Calculated properties

PBEsol predicts that Co6Mn5Si (0 0 1) (Immm) (11.9 Å thin film) has a workfunction of 4.89 eV. HSE06 predicts that a thin film exposing the (100) face of CoScZr2 (thickness: approx. 9 Å, indexing: ordered cell, substitution: Fe for outermost Co) (remark: doubtful) has a workfunction of 3.23 eV.